Computed values

## C18H14Te (C2/c)
r²SCAN+rVV10 results
average Bader charge of C: -0.07 e
average Bader charge of H: 0.03 e

## Mg4AgAu (C2/m, No. 12), gold-197 Mössbauer spectra
DFT-r2SCAN results
quadrupole splitting (QS) at the Au site: -0.70 mm/s
EFG Vzz (Au): -5.84 ×10²¹ V/m²
quadrupole asymmetry parameter for gold: 0.90

## FeAlSi (I4mm, No. 107)
r²SCAN+SOC results
MCA constant: 0.23 MJ/m³
magnetocrystalline anisotropy energy: 0.053 meV per magnetic atom

## CaY3Mg6 (P2_1/m, No. 11)
DFT-r2SCAN results
Curie temperature: 49 K

## Ca4Mn3RuSi4 (P-4m2, No. 115)
r²SCAN+SOC results
orbital contribution to the Ru magnetic moment with spins oriented along the c axis: 0.021 Bohr magnetons
mL(Ru) with spins along the a direction: 0.013 Bohr magnetons

## Li2In2GeS6 (Cc), holes
r²SCAN+SOC results
peak τ-scaled power factor σS²/τ at 600 K: 20 ×10¹⁰ W/(m K² s)
peak τ-scaled power factor σS²/τ at 900 K: 28 ×10¹⁰ W/(m K² s)

## YScPtAg (P4mm, No. 99)
DFT-r2SCAN results
EFG Vzz (Pt): -8.09 ×10²¹ V/m²
quadrupole asymmetry parameter for platinum: 0.00

## WSi2(001)/In2O3(100)
r²SCAN+rVV10 results
remark: this method failed a lab check: work of separation
work of separation per unit area: 2.01 J/m2

## stibivanite (VSb2O5) (C2/c)
r²SCAN+U results
AFM ordering temperature (TN): 3.0 K

## YPt2Sn (Cmcm, No. 63)
DFT-r2SCAN results
EFG Vzz (Pt): -23.1 ×10²¹ V/m²
quadrupole asymmetry parameter for platinum: 0.86

## Sb4S3 (R-3m, No. 166)
HSE06+SOC results
intrinsic electrical conductivity in the c direction divided by the relaxation time at 300 K: 3.7 ×10¹⁸ per Ω m s
intrinsic electrical conductivity in the c direction divided by the relaxation time at 600 K: 3.0 ×10¹⁸ per Ω m s
intrinsic electrical conductivity in the c direction divided by the relaxation time at 900 K: 2.7 ×10¹⁸ per Ω m s

## CoNiSi (Pnma, No. 62)
DFT-r2SCAN results
Curie temperature: 100 K
magnetic transition temperature (MFA): 126 K
TCW: 126 K

## MgNi3B (Pm-3m, No. 221)
DFT-r2SCAN results
bulk modulus: 164 GPa

## Ba3SiO5 (I4/mcm, No. 140), Al at the Si position (AlSi), in the growth that favours it most
r²SCAN with HSE06 band edges results
remark: further charges may be stable
E_f(q = 0, EF = E_VBM): 0.34 eV
E_f(q = -1, EF = E_VBM): 1.10 eV

## Zn2Ti3O8 (P4332), electrons
HSE06+SOC results
peak τ-scaled power factor σS²/τ at 900 K: 14 ×10¹⁰ W/(m K² s)

## Fr2BiF6 (P-3m1)
DFT-r2SCAN results
electron DOS effective mass: 5.1 m0
Nc at 300 K: 2.9e+20 per cm³
energy difference from the first conduction band to the next with the same spin: 5.00 eV
mh* (DOS): 15 m0
effective DOS Nv (T = 300 K): 1.4e+21 per cm³